Mn3Cs4F10 (I4/mmm, tetragonal) / hybrid DFT (HSE06) / calculated E_g: 5.6 eV
InNi2Mg3 (Fd-3m, cubic) / DFT (r2SCAN) / lightness in the CIE L*a*b* color space: 85 / a* coordinate in CIELAB color space: 3 / CIELAB yellow-blue coordinate b*: 4 / C* value in CIELAB color space: 5
Cu6Zn5 (Immm) / DFT (r2SCAN) / real dielectric function ε_1(633 nm): -18 / imaginary dielectric function ε_2(633 nm): 9.4
C7H8ClCuN3O2 (P-1, triclinic) / r²SCAN+rVV10 / stiffness matrix element C11: 24.9 GPa / stiffness matrix element C12: 16.0 GPa / stiffness matrix element C13: 10.8 GPa / stiffness matrix element C22: 61.6 GPa / stiffness matrix element C23: 16.3 GPa / stiffness matrix element C33: 34.7 GPa
In2Ir2RhY3Ge (Amm2, orthorhombic) / DFT (r2SCAN) / mean atoms-in-molecules (AIM) charge on Y: 1.70 e / mean atoms-in-molecules (AIM) charge on Rh: -1.18 e / mean atoms-in-molecules (AIM) charge on Ir: -1.86 e / mean atoms-in-molecules (AIM) charge on In: 0.02 e / mean atoms-in-molecules (AIM) charge on Ge: -0.23 e
TlSm (P4/mmm, tetragonal) / DFT (r2SCAN) / stiffness matrix element C11: 63.7 GPa / stiffness matrix element C12: 55.9 GPa / stiffness matrix element C13: 56.0 GPa / stiffness matrix element C33: 77.1 GPa / stiffness matrix element C44: 38.3 GPa / stiffness matrix element C66: 35.0 GPa
AlAsO3 (R-3) / r²SCAN+rVV10 / in-plane (ab) electron effective mass: 1.2 mₑ / electron effective mass along c: 2.8 mₑ
Al2MoSc (Immm, orthorhombic) / DFT (r2SCAN) / bulk modulus K: 129 GPa
SrFeSe2O8 (P-1, triclinic) / r²SCAN+U / electron effective mass in a direction tilted 22 degrees from the a axis: 0.47 mₑ / electron effective mass at 8° from the b axis: 0.48 mₑ / effective electron mass along c*: 0.58 mₑ
Ga3RhCa (I4mm, tetragonal) / DFT (r2SCAN) / average atomic basin volume of calcium from Bader analysis: 14.2 Å^3 / average atomic basin volume of rhodium from Bader analysis: 23.9 Å^3 / average atomic basin volume of gallium from Bader analysis: 19.1 Å^3
InAgSrF6 (P42nm, tetragonal) / DFT (r2SCAN) / average atomic basin volume of silver from Bader analysis: 21.2 Å^3 / average atomic basin volume of strontium from Bader analysis: 17.7 Å^3 / average atomic basin volume of indium from Bader analysis: 11.3 Å^3 / average atomic basin volume of fluorine from Bader analysis: 17.0 Å^3
BaFe2O7B2 (R32, rhombohedral) / r²SCAN+U shifted to the HSE06 gap / photon energy at which the direct absorption coefficient reaches 1 μm⁻¹: 4.63 eV / calculated E_onset − E_g: 0.03 eV / photon energy at which the direct absorption coefficient reaches 10 μm⁻¹: 4.70 eV / coefficient of direct absorption for 589 nm light: 0.00 per μm / ideal solar cell efficiency for a 0.5 μm thick absorber with direct absorption only: 0.0 %
Sn5In2Ba2 (P4/mmm, tetragonal) / DFT (r2SCAN) / formation enthalpy: -0.4 eV atom⁻¹
Sr6BiSe4 (Cmcm) / r²SCAN+rVV10 / first-neighbor distance r(Sr–Se): 3.05 Å / first-neighbor distance r(Sr–Bi): 3.35 Å
Ni21Sb2P6 (Fm-3m) / DFT (r2SCAN) / lightness in the CIE L*a*b* color space: 76 / a* coordinate in CIELAB color space: -2 / CIELAB yellow-blue coordinate b*: 1 / C* value in CIELAB color space: 2
Hf2ON2 (P1, triclinic) / DFT (r2SCAN) / hole effective mass at 12° from [110]: 1.1 mₑ / hole effective mass at 20° from [011]: 2.1 mₑ / hole effective mass at 21° from [101]: 4.1 mₑ